Calculated properties

With LC-ωPBE-D3(BJ)/SMD//B3LYP-D4, we obtain for the oxidation of the Ge–Si bond in the SiGe cluster model Ge(OH)2F-SiH3 by HO2⁻ in water (3 additional explicit water molecules, 1 M etchant, stepwise oxidation) (remark: this method missed its lab check; no saddle was found, so a constrained structure stands in for it) a Gibbs energy of the first transition state relative to the separated reactants (Ge-O forms, 25 °C) of 14.2 kJ/mol.

With HSE06 hybrid DFT, we obtain for Rh in an interstitial position in β-Si3N4 (charge 0, spin 1/2, about C1 symmetry, nucleus: Si with 4 N at 1.74 to 1.76 Å, 2.52 Å from the atom with the most spin) a net spin on the atom (in its Voronoi cell) of -0.007 electrons, a net s spin on the atom (in its PAW sphere) of -0.001 electrons, a net p spin on the atom (in its PAW sphere) of -0.002 electrons and a net d spin on the atom (in its PAW sphere) of -0.001 electrons.

Calculations on substitutional Nb on the Mg site in ZnMgSe2 (P-4m2, no. 115) (alloy with an ordered atomic arrangement) with DD-RSH-CAM yield a distance from the Nb atom to its nearest neighbour, Se (charge +3) of 2.40 Å, a displacement of the Nb atom from the lattice site (charge +3) of 0.01 Å, a distance from the Nb atom to its nearest neighbour, Se (charge +2) of 2.46 Å, a displacement of the Nb atom from the lattice site (charge +2) of 0.01 Å, a distance from the Nb atom to its nearest neighbour, Se (charge 0) of 2.61 Å and a displacement of the Nb atom from the lattice site (charge 0) of 0.10 Å.

With rev-vdW-DF2, we obtain for CH3C(C)C(CH)CH3 on Al/Ru-terminated RuAl(110) (remark: this method missed its lab check) a formation energy (against CH4(g) and H2(g)) of 4.79 eV.

With HSE06 on r2SCAN geometries, we obtain for an O atom (bonded to 4 Ga; 3.04 Å from the defect) at an O vacancy holding one H (charge -1; as H on metal; the missing O was bonded to 2 Ga and 1 Zn; nearest metals Ga at 1.4 Å, Ga at 1.8 Å, Zn at 2.8 Å, Ga at 3.2 Å and Ga at 3.3 Å) in amorphous oxide of Ga and Zn in the atomic ratio 5:1 (remark: such values missed their lab check; a learned potential made the glass; metals trap two of the electrons) a quadrupole coupling C_Q of ¹⁷O of 2.43 MHz.

Calculations on one impact of a neutral 25 eV Ar atom on H-covered Si(111) with one H adsorbed on each first-layer Si atom (vertical incidence, aimed 0.1 Å from the highest Si, line passing 0.10 Å from an H at z = +1.5 Å and 0.10 Å from an Si at z = 0 (z up from the top), slab 0 K) with r2SCAN molecular dynamics (remark: not checked against measurements; one trajectory, not a mean) yield a kinetic energy of the reflected Ar of 2.50 eV, a share of its energy that the reflected Ar keeps of 10.0 %, a kinetic energy of the H ejected from the front of 4.89 eV, an exit angle of the H ejected from the front (from the normal) of 45 degrees, an exit angle of the reflected Ar (from the normal) of 2 degrees and a scattering angle of the reflected Ar (from its incident direction) of 178 degrees.

With r2SCAN on r2SCAN+rVV10 geometries, we obtain for 2H-MoS2 (P63/mmc) with a substitutional Sb_S density of 3.7×10²⁰ cm⁻³ (1% of the S sublattice) (neutral impurities arranged periodically in the bulk layered host, at the pure host's r2SCAN+rVV10 lattice constants) (remark: not checked against measurements) a change from spin-orbit coupling in the Fermi level's depth in the band (undoped host with as many holes in rigid bands) of 0.000 eV.

Calculations on the [Cu(Me-amd)]2 + N2H4 thermal ALD process for Cu on Cu(111) (doses: 10 Pa for 2 s then 100 Pa for 10 s, with 5 s purges, Me-amd: N,N'-dimethylacetamidinate) with a mean-field microkinetic model on optB88-vdW//rev-vdW-DF2 (worse than guessing on published processes) (remark: this model missed its lab check; the precursor already loosens a ligand as it lands; the model has no sink for the precursor's carbon, so any that stays limits growth; unlimited, CVD-like growth from an endless supply of gas; not yet steady) yield a net Cu growth per cycle (200 °C) of 30 atoms/nm².

Calculations on La on Zr's site next to W on Hf's site in HfZrO4 (Pc) (polar orthorhombic phase, Hf and Zr in alternate (001) planes, charge -1, spin 1, about C1 symmetry, nucleus: Hf with 7 O at 2.02 to 2.26 Å, 3.47 Å from the atom with the most spin) with r2SCAN on HSE06 geometries (remark: hardly checked against measurements for such a metal; the isotropic part lacks core polarization) yield an isotropic ¹⁷⁷Hf hyperfine coupling a of 5.50 MHz and an axial ¹⁷⁷Hf hyperfine coupling b (A∥ = a + 2b) of 0.24 MHz.

With HSE06 on r2SCAN geometries, we obtain for a Ga atom (neighbours O at 1.83, 1.85, 1.96 and 1.99 Å; nearest metal Zn at 2.68 Å; 2.74 Å from the defect) at an O vacancy (charge +2; the missing O was bonded to 3 Ga; nearest metals Ga at 2.7 Å, Ga at 2.7 Å, Ga at 3.3 Å, Zn at 3.3 Å and Ga at 3.3 Å) in amorphous oxide of Ga and Zn in the atomic ratio 2:1 (remark: such values missed their lab check; a learned potential made the glass) a quadrupole coupling C_Q of ⁷¹Ga of 22.6 MHz and a field-gradient asymmetry η of 0.79.

Calculations on a free-standing 2.99 nm thick (0001) film of Ru (P63/mmc) (14 atomic layers, with 7.9 H atoms/nm² adsorbed in an ordered layer on the top face) with RPBE on rescaled r2SCAN geometries (remark: not checked against measurements) yield an adsorption energy per H atom (against ½ H2, negative if bound, without zero-point energy) of -0.46 eV.

With RPBE//rev-vdW-DF2, we obtain for the reaction Rh(EtCp)(chd)* → Rh(cyclo[C(CHCH3)CHCHCHCH])(chd)* + H* on Rh(111) precovered with 7.6 CO per nm² (1.57 nm² cell, chd: 1,3-cyclohexadiene) (remark: any barrier to entering the layer is left out) an energy of the transition state relative to the gas-phase reactant of 1.68 eV.

Calculations on a single Zn adatom at a densely packed step edge of Al(100) with transition-state theory on PBEsol with r2SCAN+rVV10's prefactor (remark: the same calculation in r2SCAN+rVV10 missed its lab check on barriers) yield a rate per path of descending the step by a hop (25 °C) of 4.8 s⁻¹, a rate per path of descending the step by a hop (100 °C) of 1300 s⁻¹, a rate per path of descending the step by a hop (250 °C) of 800000 s⁻¹ and a rate per path of descending the step by a hop (400 °C) of 2.8e+07 s⁻¹.

Calculations on one Ar atom on free-standing monolayer 1H-MoS2 with a hole of one ring (three Mo and three S columns) (physisorbed configuration) with r2SCAN+rVV10 yield a size of the largest atomic moment that opposes the main one (in its PAW sphere) of 0.37 μB and a size of the largest atomic moment (in its PAW sphere) of 0.38 μB.

With harmonic transition-state theory on r2SCAN+rVV10//rev-vdW-DF2, we obtain for the reaction SiH4* + I* → SiH3* + HI* on Si-terminated TaSi2(10-12) precovered with 6.5 I per nm² (A = 1.53 nm²) (remark: the same calculation in rev-vdW-DF2 missed its lab check on clean surfaces' barriers; the surface itself rearranges; an adsorbed state may be short-lived; the layer rearranges into a higher form than its reference, and a lower one may exist; the barrier may be far too high, as the path may not begin at the reactant's lowest pose; the search may have missed a lower arrangement of the layer) a log10 of the backward rate constant in s⁻¹ (300 °C, per site at unit coverages) of 5.5.

Calculations on the gas-phase ligand exchange NbBr5 + Al(N(CH3)2)3 → Nb(N(CH3)2)Br4 + Al(N(CH3)2)2Br with PW6B95-D3(BJ)//ωB97X-D3(BJ) (remark: not checked against measurements) yield a transition-state enthalpy at 298 K (relative to the separated reactants, singlet path, step 2 of 2) of -115.9 kJ/mol.

With PBE0-D3(BJ)//ωB97X-D3(BJ), we obtain for the gas-phase dissociative ionization e⁻ + ScCp2(SH) → ScCp2 + SH⁺ + 2 e⁻ (remark: not checked against measurements) a thermochemical threshold energy at 0 K of 14.14 eV.

Calculations on the 4H-SiC(000-1) surface with every top-layer C capped by one H, after 6.1 H per nm² are exchanged for Br (cell area 0.98 nm²) with r2SCAN+rVV10 (remark: on the hexagonally stacked one of this polytype's two terraces) yield a mean Bader charge before the modification (surface C bonded to 1 Br of the added atoms) of -2.19 e, a mean Bader charge after the modification (surface C bonded to 1 Br of the added atoms) of -2.09 e, a mean length of the intact back bonds to Si before the modification (surface C bonded to 1 Br of the added atoms) of 1.873 Å and a mean length of the intact back bonds to Si after the modification (surface C bonded to 1 Br of the added atoms) of 1.881 Å.

Calculations on the aqueous oxidation of the Si-B bond of SiH2(OH)-BH3⁻ (a cluster model of boron-doped silicon) by peracetic acid with HF (extra explicit H2O: 3, etchant: 1 M and preassociated, oxidation: single-step) with LC-ωPBE-D3(BJ)/SMD//B3LYP-D4 (remark: this method missed its lab check; the change with temperature is unreliable; another of the molecules may react from a side branch more easily) yield a log10 of the Eyring rate per bond in s⁻¹ (80 °C, 1 mol/L of preassociated etchant) of -6.4.

With rev-vdW-DF2, we obtain for the band of the antisymmetric Si-C stretch of CH3 bonded to Si (mixed with the rock of CH3 bonded to Si; one mode per cell) at the reacting site after the step S-H* + SiMe3(NMe2) → S-SiMe3* + HNMe2 on mixed adlayer of H2S, SH and H on sphalerite-structure ZnS(110), formed by adsorbing one molecule per top-layer Zn and dissociating a third of the molecules (simulation cell of 1.2 nm²) (remark: the product may have lower forms) a mean length of the stretching bonds of 1.868 Å.

With DD-PBE0, we obtain for V_O defect in amorphous In-Si oxide, In/Si = 14/1 (site mean) (remark: a learned potential made the glass; not checked against measurements) a lowest single-hop barrier (charge +2, the vacancy moves) of 0.54 eV.

With r2SCAN meta-GGA, we obtain for Ge on La's site next to Y on La's site in hexagonal La2O3 (P-3m1) (charge +1) (remark: such values missed their lab check, which had only other elements) an initial-state La 3d binding-energy shift from the perfect crystal (mean over 2 atoms 3.2 Å from the defect's centre) of 0.29 eV and an initial-state La 3d binding-energy shift from the perfect crystal (mean over 2 atoms 3.6 Å from the defect's centre) of 0.29 eV.

With DD-PBE0 on HSE06 geometries, we obtain for Si on Al's site next to Ti on Al's site in wurtzite AlN (P63mc) (charge 0, spin 1, about C1 symmetry, nucleus: Al with 4 N at 1.83 to 1.91 Å, 3.14 Å from the atom with the most spin) a quadrupole coupling eQVzz/h of ²⁷Al of -4.07 MHz and a net spin on the atom (in its Voronoi cell) of 0.006 electrons.

With transition-state theory on HSE06//r2SCAN+rVV10 with r2SCAN+rVV10's prefactor, we obtain for the Ni monomer on monolayer MoSe2 (remark: the same calculation in r2SCAN+rVV10 missed its lab check on barriers) a rate per path of hopping in the easiest direction (25 °C) of 0.0054 s⁻¹, a rate per path of hopping in the easiest direction (100 °C) of 5.6 s⁻¹, a rate per path of hopping in the easiest direction (250 °C) of 15000 s⁻¹ and a rate per path of hopping in the easiest direction (400 °C) of 1.2e+06 s⁻¹.

Calculations on the short-circuited TiN(111)/Pca2_1-ZrO2(001)/TiN(111) heterostructure with each electrode terminated by its Ti plane (abrupt monodomain MFM stack, ferroelectric of 10 cation layers, rs-TiN strained to its lattice, P with respect to cubic fluorite) with PBEsol on r2SCAN+rVV10 geometries (remark: not checked against measurements; a band edge is near the Fermi level in r2SCAN+rVV10, so carriers may spill into the film) yield an out-of-plane electric field in the film (negative if it opposes the polarization) of -2.4 MV/cm.

Calculations on the gas-phase dissociative ionization e⁻ + SeMe(tBu) → SeMe⁺ + tBu + 2 e⁻ with r2SCAN-D4//ωB97X-D3(BJ) (remark: not checked against measurements) yield a thermochemical threshold energy at 0 K of 11.02 eV.

With r2SCAN meta-GGA, we obtain for a Zn atom (bonded to 4 O; 3.79 Å from the defect) at an O vacancy with one H 2.2 Å away (charge -1; as H on metal; the missing O was bonded to 2 In and 1 Zn; the metals nearest to the vacant site are In at 1.6 Å, Zn at 1.7 Å, In at 2.4 Å, Ga at 3.3 Å and In at 3.5 Å) in amorphous In-Ga-Zn oxide (In:Ga:Zn = 3:1:1) (remark: not checked against measurements; a learned potential made the glass; it may ionize in a larger cell; metals trap two of the electrons, and in HSE06 such forms are almost never as stable as charge +1; without the cell's charged background, about 0.2 eV higher per unit of positive charge; with the core hole its sign may differ) an initial-state Zn 1s binding-energy shift (relative to its element's mean in the defect-free film) of -0.03 eV and an initial-state Zn 1s binding-energy shift (relative to the same atom without the defect) of 0.07 eV.

With HSE06 on r2SCAN geometries, we obtain for an O atom (bonded to 1 In and 2 Ga; 2.65 Å from the defect) at interstitial H (charge -1; as H on metal; nearest metals Ga at 1.5 Å, Ga at 2.4 Å, Ga at 2.8 Å, Ga at 3.1 Å and Ga at 3.3 Å) in amorphous mixed oxide of indium, gallium and zinc in the atomic proportions 2:3:1 (remark: such values missed their lab check; a learned potential made the glass; usually not the lowest form at this charge; includes a lasting rearrangement of the glass) a quadrupole coupling C_Q of ¹⁷O of 4.90 MHz.

Calculations on the reaction O-Sb(NMe2)2* + H → O-Sb(NMe2)(NMeCH2)* + H2 (hydrogen abstraction by a radical; following O-H* + Sb(NMe2)3 → O-Sb(NMe2)2* + HNMe2; the grafted Sb is bonded to one O of the surface) on SiO2(101) surface (α-cristobalite) bearing 4.9 OH/nm² as single silanols (surface supercell of 1.63 nm²) with rev-vdW-DF2//r2SCAN+rVV10 (remark: not checked against measurements) yield an adsorption energy before reaction (negative if bound) of -0.13 eV, a reaction energy (from the separated reactants to the separated products) of -0.79 eV, a reaction energy (from the separated reactants to the adsorbed products, before desorption) of -0.85 eV and a desorption energy of the gaseous product of 0.05 eV.

With HSE06 hybrid DFT, we obtain for Si on B's site next to a vacancy of B in BN (F-43m) (charge 0, spin 1, about Cs symmetry, nucleus: Si with 4 N at 1.62 to 1.72 Å, part of the defect, 4.0 Å from the atom with the most spin) (remark: the isotropic part lacks core polarization) a principal ²⁹Si hyperfine value (smallest in size) of -0.13 MHz, a principal ²⁹Si hyperfine value (middle in size) of -0.70 MHz and a principal ²⁹Si hyperfine value (largest in size) of -1.13 MHz.

Calculations on α-Ga2O3 (R-3c) with Sn/(Sn+Ga) = 3.12% (1.3×10²¹ cm⁻³) (regularly spaced neutral dopants, constrained to the pristine r2SCAN cell) with r2SCAN meta-GGA (remark: not checked against measurements) yield a mean linear lattice strain if the cell were freed of 0.537 %, a lattice strain along c if the cell were freed of 0.477 %, a lattice strain perpendicular to c if the cell were freed of 0.567 %, a linear lattice strain per dopant density of 4.15 Å³ and a computed change in the band gap from the dopants' lattice strain alone of -0.182 eV.

Calculations on the reaction O-H* + O-Ta(NtBu)(NEt2)2* → (O)2Ta(NtBu)(NEt2)* + HNEt2 (later ligand exchange; following O-H* + Ta(NtBu)(NEt2)3 → O-Ta(NtBu)(NEt2)2* + HNEt2; the grafted Ta is bonded to one O and two OH of the surface) on hydroxylated α-Al2O3(0001) surface with 15.3 nm⁻² of bridging OH (simulation cell of area 1.37 nm²) with r2SCAN+rVV10 (remark: not checked against measurements) yield a reaction energy (to the separated products) of 1.91 eV, a reaction energy (to the separated products, at the best site found) of 0.20 eV, a reaction energy (to the adsorbed products, before desorption) of 0.03 eV and a desorption energy of the gaseous product of 1.88 eV.